Formula, Case, Method, Remark, Result
"free-standing ZrO2 slab (parent phase: monoclinic P21/c, orientation: (110), cation layers: 3)", clean slab, r²SCAN+rVV10, not checked against measurements, mean bond length of O bound to 2 cations (at the face with the higher vacuum level) 2.01 Å; mean Bader charge of O bound to 2 cations (at the face with the higher vacuum level) -1.24 e; mean bond length of O bound to 3 cations (at the face with the higher vacuum level) 2.15 Å; mean Bader charge of O bound to 3 cations (at the face with the higher vacuum level) -1.32 e
Pca2_1 Hf0.5Zr0.5O2 (010) slab in vacuum (5 cation layers), "c-axis polarization, alternating hafnium and zirconium planes, uncovered surfaces", r²SCAN+rVV10, not checked against measurements, mean bond length of O bound to 2 cations (at the face with the higher vacuum level) 2.03 Å; mean Bader charge of O bound to 2 cations (at the face with the higher vacuum level) -1.26 e; mean bond length of O bound to 3 cations (at the face with the higher vacuum level) 2.08 Å; mean Bader charge of O bound to 3 cations (at the face with the higher vacuum level) -1.31 e
8-cation-layer unsupported (100) slab of anatase TiO2 (space group I41/amd), "cell: 2×1, cell area: 72 Å², H2O uptake: 4 per face per cell", r²SCAN+rVV10, not checked against measurements, mean bond length of O bound to 2 cations (at the surface) 1.84 Å; mean Bader charge of O bound to 2 cations (at the surface) -1.06 e; mean bond length of O bound to 3 cations (at the surface) 1.97 Å; mean Bader charge of O bound to 3 cations (at the surface) -1.19 e; mean bond length of OH bound to 1 cation (at the surface) 1.96 Å; mean Bader charge of OH bound to 1 cation (at the surface) -0.65 e
a free-standing (111) film of 4 cation layers cut from rhombohedral (R3) HfO2, "indexed on a 5.1 × 5.1 × 5.1 Å cell, bare, faces named by its polarization as cut", r²SCAN+rVV10, "not checked against measurements; the film left that phase as it relaxed, and what it became depends on the search", mean bond length of O bound to 2 cations (at the polarization's negative face) 1.99 Å; mean Bader charge of O bound to 2 cations (at the polarization's negative face) -1.25 e; mean bond length of O bound to 3 cations (at the polarization's negative face) 2.12 Å; mean Bader charge of O bound to 3 cations (at the polarization's negative face) -1.33 e; mean bond length of O bound to 4 cations (at the polarization's negative face) 2.18 Å; mean Bader charge of O bound to 4 cations (at the polarization's negative face) -1.33 e
substrate-free film of 4 cation layers cut parallel to (100) from crystalline GeO2 of the α-PbO2 structure type (Pbcn), "indices defined for lattice constants 4.3, 5.3, 4.8 Å, nothing adsorbed", r²SCAN+rVV10, not checked against measurements, mean bond length of O bound to 2 cations (at the surface) 1.79 Å; mean Bader charge of O bound to 2 cations (at the surface) -1.16 e; mean bond length of O bound to 3 cations (at the surface) 1.89 Å; mean Bader charge of O bound to 3 cations (at the surface) -1.29 e
substrate-free film of 6 cation layers cut parallel to (110) from crystalline SnO2 of the α-PbO2 structure type (Pbcn), "indices defined for lattice constants 4.7, 5.7, 5.2 Å, nothing adsorbed", r²SCAN+rVV10, not checked against measurements, mean bond length of O bound to 2 cations (at the surface) 2.00 Å; mean Bader charge of O bound to 2 cations (at the surface) -1.19 e; mean bond length of O bound to 3 cations (at the surface) 2.06 Å; mean Bader charge of O bound to 3 cations (at the surface) -1.27 e
free-standing (010) nanosheet of β-Ga2O3 (C2/m) containing 10 layers of cations, "indexed using lattice parameters 12.2, 3.0 and 5.8 Å, applied biaxial strain of +2%, nothing adsorbed", r²SCAN+rVV10, not checked against measurements, mean bond length of O bound to 2 cations (at the surface) 1.83 Å; mean Bader charge of O bound to 2 cations (at the surface) -1.18 e; mean bond length of O bound to 3 cations (at the surface) 1.95 Å; mean Bader charge of O bound to 3 cations (at the surface) -1.27 e